DFT results

## amorphous (Nb2O5)0.439(TiO2)0.561
r²SCAN results
remark: a learned potential made the glass
static dielectric constant: 26.808

## amorphous (HfO2)0.663(SiO2)0.232(Al2O3)0.105
r²SCAN results
remark: a learned potential made the glass
static dielectric constant: 13.288

## amorphous Sn63In37 oxide
r²SCAN results
remark: a learned potential made the glass
static dielectric constant: 15.398

## amorphous Hf0.83La0.17O1.144N0.514
r²SCAN results
remark: a learned potential made the glass
static dielectric constant: 23.710

## amorphous Si95Al5 oxynitride with 85% N
r²SCAN results
remark: a learned potential made the glass
static dielectric constant: 8.006

## amorphous (ZnO)0.734(Ga2O3)0.266
r²SCAN results
remark: a learned potential made the glass
static dielectric constant: 12.513

## amorphous (HfO2)0.561(La2O3)0.187(Al2O3)0.173(Ta2O5)0.079
r²SCAN results
remark: a learned potential made the glass
static dielectric constant: 19.179

## amorphous (Al2O3)0.8(Y2O3)0.2
r²SCAN results
remark: a learned potential made the glass
static dielectric constant: 9.717

## amorphous (TiO2)0.429(HfO2)0.381(Nb2O5)0.19
r²SCAN results
remark: a learned potential made the glass
static dielectric constant: 22.824

## amorphous Ge44Te24S32 (at.%)
r²SCAN results
remark: a learned potential made the glass
static dielectric constant: 19.832

## amorphous (SiO2)0.91(GeO2)0.09
r²SCAN results
remark: a learned potential made the glass
static dielectric constant: 3.833

## amorphous (La2O3)0.299(HfO2)0.481(ZrO2)0.221
r²SCAN results
remark: a learned potential made the glass
static dielectric constant: 22.512

## amorphous (HfO2)0.942(Al2O3)0.058
r²SCAN results
remark: a learned potential made the glass
static dielectric constant: 17.119

## amorphous Si77N13H10 (2.228 g/cm3)
r²SCAN results
remark: a learned potential made the glass
static dielectric constant: 12.105

## amorphous Al0.59Ba0.14Hf0.14Si0.13O0.656N0.606
r²SCAN results
remark: a learned potential made the glass
static dielectric constant: 12.117

## amorphous (SnO2)0.765(In2O3)0.124(Ga2O3)0.053(ZnO)0.059
r²SCAN results
remark: a learned potential made the glass
static dielectric constant: 14.293